Simulation summary

| compound | symmetry | functional | net magnetic moment μ [μB/atom] |
|---|---|---|---|
| Na3Th2PuN6 | C2/m | r²SCAN | 0.1 |
| CuAs2O6 | C2/m | r2SCAN+U | 0.0 |
| NH4FeCl4 | No. 88 | r2SCAN+U+rVV10 | 0.0 |
| Rh6PdPt2 | P42/mnm | r²SCAN | 0.1 |
| PdRuF6 | No. 163 | r²SCAN | 0.0 |
| LaCe2Pd2Cu2Si4 | No. 71 | r²SCAN | 0.0 |
| BaZnMnTe3 | No. 63 | r2SCAN+rVV10 | 0.0 |
| BaCa2 | No. 12 | r²SCAN | 0.0 |